Calculated properties

RPBE ΔSCF on r2SCAN+rVV10 geometries run on bare W(110) surface, surface W atom (bonded to 10 W, and to C of the adsorbate; 0.1 Å above the adsorbate-free surface's top heavy atom; one of 2 alike) beside the adsorbed product of the step CoCp(CO)2 → Co(C5H5)(CO)* + CO*, surface coverage 0.88 nm⁻² (remark: its lab check passed, but had no case like this; the product may have lower forms) finished: W 4f7/2 core-level binding energy relative to EF (calibrated against one experimental peak) = 31.20 eV, W 4f7/2 BE shift from the substrate signal = -0.19 eV